Simulation summary

Th2KCs3Se6 [C2/m, #12] by r2SCAN+rVV10 → band centre from the valence band top (filled shells, Th 5f) -1.00 eV, electrons per atom (filled shells, Se 4p) 4.8, band centre from the valence band top (filled shells, Se 4p) -1.35 eV
Sn5In6 [C2/m, #12] by r2SCAN → plasma frequency 6.00 eV, rms Fermi velocity 9.04 ×10⁵ m/s, resistivity times mean free path 13.4 ×10⁻¹⁶ Ω m², lowest plasma frequency 5.21 eV, highest plasma frequency 6.44 eV, resistivity times mean free path along best axis 12.1 ×10⁻¹⁶ Ω m²